r2SCAN meta-GGA run on MgO, magnesium-site scandium adjacent to a hydrogen interstitial defect, charge 0 (remark: such values missed their lab check, which had only other elements; the frozen core may make Mg's shifts 10 to 20% too large) finished: initial-state Mg 2p core-level binding-energy shift relative to the perfect crystal, averaged over 3 atoms 2.3 Å from the defect center = 0.28 eV, initial-state Mg 2p core-level binding-energy shift relative to the perfect crystal, averaged over 4 atoms 3.2 Å from the defect center = -0.11 eV, initial-state chemical shift of the magnesium 2p binding energy for one atom 4.3 Å from the centre of the defect, referenced to the perfect lattice = -0.18 eV